First-principles data

Compound & Symmetry & Case & Functional & Remark & Result \\
\hline
Bi$_{2}$InSbSe$_{6}$ & - & 2D sheet & r²SCAN & - & mean NN distance 2.799 Å; thickness between the outermost atoms 6.863 Å; a-axis lattice constant 4.069 Å; b 7.080 Å; d$_{avg}$ (Se site to first-shell neighbours) 2.914 Å \\
TlGaSSe & - & 2D sheet & PBE & - & mean NN distance 2.560 Å; thickness between the outermost atoms 5.100 Å; a-axis lattice constant 3.892 Å; average nearest-neighbor distance at the 4-coordinate Tl site 2.678 Å \\
ZrTi$_{5}$N$_{6}$ & C2/m, #12 & +1.5% uniaxial strain along [100], other dimensions held & PBEsol & - & mean NN distance 2.100 Å; min. N–1NN distance 2.070 Å; largest N–ligand distance in the first coordination shell 2.214 Å \\
TiCrC2 & P4/mmm & on the lattice of TiNbC2 & PBEsol & - & mean NN distance 2.182 Å; average nearest-neighbor distance at the 6-coordinate Cr site 2.190 Å \\
Zr$_{3}$Mo$_{2}$AlN$_{6}$ & P3m1, #156 & +3% uniaxial strain along [0001], other dimensions held & PBEsol & - & mean NN distance 2.202 Å; min. N–1NN distance 2.040 Å; largest N–ligand distance in the first coordination shell 2.340 Å \\
TiMo$_{3}$N$_{4}$ & P2/m, #10 & on the lattice of HfMo3N4 & PBE & - & mean NN distance 2.199 Å; average nearest-neighbor distance at the 6-coordinate Ti site 2.193 Å \\
Hf$_{2}$ZrC$_{2}$N & P-3m1, #164 & on the lattice of Hf2TaC2N & PBEsol & - & mean NN distance 2.236 Å; average nearest-neighbor distance at the 6-coordinate Zr site 2.294 Å \\
PtCu$_{5}$ & P2/m, #10 & on the lattice of PtNi5 & PBE & - & mean NN distance 2.506 Å; average nearest-neighbor distance at the 12-coordinate Cu site 2.556 Å \\
KNbO3 & P4mm & +2% uniaxial strain along [100], other dimensions held & PBEsol & - & mean NN distance 2.106 Å; min. K–1NN distance 2.785 Å; largest K–ligand distance in the first coordination shell 2.943 Å \\
CSi$_{3}$ & P3m1, #156 & +5.4% shear strain between [0001] and [1-100] & PBEsol & - & mean NN distance 2.016 Å; min. C–1NN distance 1.913 Å; largest C–ligand distance in the first coordination shell 2.025 Å \\
HfGeTi$_{2}$O$_{8}$ & Pmm2, #25 & +1.5% shear strain between [010] and [001] & PBE+D3(BJ) & - & mean NN distance 1.898 Å; min. Hf–1NN distance 1.927 Å; largest Hf–ligand distance in the first coordination shell 2.028 Å \\
ZrTi$_{3}$O$_{8}$ & Cm, #8 & +3% shear strain between [001] and [010] & PBE & doubtful: the cells may differ in a second way, such as a distortion that only some of them made, so their differences needn't come from the stated change & mean NN distance 1.930 Å; min. Zr–1NN distance 2.018 Å; largest Zr–ligand distance in the first coordination shell 2.192 Å \\
LaYAl2O6 & P4/mmm & +1.5% shear strain between [110] and [001] & PBE & - & mean NN distance 2.035 Å; min. La–1NN distance 2.667 Å; largest La–ligand distance in the first coordination shell 2.704 Å \\
Pb$_{2}$FeTaO$_{6}$ (lead iron tantalate) & Pmm2, #25 & +2% biaxial strain in the (010) plane, other dimensions held & PBE & not the ground state & mean NN distance 2.043 Å; min. Pb–1NN distance 2.437 Å; largest Pb–ligand distance in the first coordination shell 2.804 Å \\
HfO$_{2}$ (hafnium oxide) & - & 2D sheet, on the lattice of PtO2 & PBE & - & mean NN distance 2.079 Å; thickness between the outermost atoms 2.010 Å; average nearest-neighbor distance at the 6-coordinate Hf site 2.079 Å \\
Rb$_{2}$ScAgCl$_{6}$ & P4/mmm, #123 & +3% uniaxial strain along [110], other dimensions held & PBEsol & - & mean NN distance 2.701 Å; min. Rb–1NN distance 3.623 Å; largest Rb–ligand distance in the first coordination shell 3.733 Å \\
β-TaNO & P21/c & -4.5% biaxial strain in the (001) plane, other dimensions held & PBE & - & mean NN distance 1.969 Å; min. O–1NN distance 1.951 Å; largest O–ligand distance in the first coordination shell 2.145 Å \\
IrPtGe$_{2}$ & Pmn2$_{1}$, #31 & +1.6% biaxial strain in the (001) plane, other dimensions held & r²SCAN & - & mean NN distance 2.487 Å; min. Ir–1NN distance 2.501 Å; largest Ir–ligand distance in the first coordination shell 3.144 Å \\
Cu$_{2}$CdSiO$_{4}$ & P-3m1, #164 & on the lattice of Cu2CdGeO4 & PBE+D3(BJ) & - & mean NN distance 2.045 Å; average nearest-neighbor distance at the 6-coordinate Si site 1.955 Å \\
rock-salt titanium nitride & - & +1% uniaxial strain along [001], other dimensions held & LDA & - & mean NN distance 2.088 Å; min. Ti–1NN distance 2.088 Å; largest Ti–ligand distance in the first coordination shell 2.109 Å \\
LaHfNO$_{2}$ & Pmma, #51 & on the lattice of LaTiNO2 & r²SCAN & - & mean NN distance 2.075 Å; average nearest-neighbor distance at the 6-coordinate Hf site 1.988 Å \\
FeRhPd2 & Fm-3m & on the lattice of FeCoPd2 & PBEsol & - & mean NN distance 2.580 Å; average nearest-neighbor distance at the 8-coordinate Rh site 2.580 Å \\
WMo$_{3}$S$_{7}$Te & P3m1, #156 & +2% biaxial strain in the (0001) plane, other dimensions held & PBE+D3(BJ) & - & mean NN distance 2.445 Å; min. Te–1NN distance 2.703 Å; largest Te–ligand distance in the first coordination shell 2.703 Å \\
LuSeF & R-3m & on the lattice of LuSF & PBEsol & - & mean NN distance 2.468 Å; average nearest-neighbor distance at the 4-coordinate Se site 2.674 Å \\